Simulation summary

Crystal, Space group, Method, Remark, Energy of formation [eV per atom]
Mo2TiVSi4, Pmm2, GGA-PBE, doubtful: it includes the strain energy of another functional's geometry, -0.3